Calculated properties

| formula | symmetry | case | method | remark | surface formation energy [J m⁻²] |
|---|---|---|---|---|---|
| Cu3AsSe2S2 (11-1) surface | C2, #5 | - | r2SCAN | - | 0.33 |
| TlPb7 (111) surface | Fm-3m, #225 | - | r2SCAN | - | 0.30 |
| VNiRh | Imm2 | (110) surface | r2SCAN | - | 2.31 |
| Cs2CuPdCl5 | P4/mmm | (111) surface | r2SCAN | perhaps lowered by a distortion | 0.15 |
| HfZr2Si (110) surface | P4_2/n, #86 | - | r2SCAN | - | 1.91 |
| Ni9Co2O12 | C2/m | (021) surface | r2SCAN+U | - | 1.81 |
| YMgO (100) surface | Cmce, #64 | - | r2SCAN | - | 0.90 |
| TiFeOsSi (111) surface | F-43m, #216 | no spin | r2SCAN | may be polar | 3.24 |
| Mg11BeSnSi11As24 (010) surface | P1, #1 | - | r2SCAN | may be polar | 0.87 |
| Cd3SiO5 (10-14) surface | R3m, #160 | - | r2SCAN | - | 0.90 |
| As2S3 (211) surface | I2_13, #199 | - | r2SCAN+rVV10 | - | 0.16 |
| BAs (11-20) surface | P6_3mc, #186 | - | r2SCAN | - | 1.46 |
| TiIrSi (210) surface | F-43m, #216 | - | r2SCAN | - | 1.78 |
| AgNb3S6 (0001) surface | P6_3/mcm, #193 | - | r2SCAN | - | 0.32 |
| Ba3HfSn2O9 | P4/mmm | (201) surface | r2SCAN | may be polar | 1.41 |
| PrNiSn3 (101) surface | Cmmm, #65 | no spin | r2SCAN | - | 0.97 |
| Li3Ta8Os3Ir5Sn5Ge3 (101) surface | Pmm2, #25 | - | r2SCAN | may be polar | 2.29 |
| Mn2Ni3Si | P63/mmc | (10-13) surface | r2SCAN | - | 2.19 |
| Cs15LiPd8I16Cl32 | C2 | (100) surface | r2SCAN | - | 0.13 |
| Ga23Si2As12P11 (310) surface | Cm, #8 | - | r2SCAN | - | 0.81 |
| Ta4PtZn2 (010) surface | Cmmm, #65 | - | r2SCAN | - | 2.45 |
| α-BiAsO4 (010) surface | - | - | r2SCAN | - | 0.51 |
| Pb8Ti15TcO39N (20-1) surface | Cm, #8 | - | r2SCAN | may be polar | 0.90 |
| Sc6Ta5Re3N16 (210) surface | Amm2, #38 | - | PBEsol | - | 2.53 |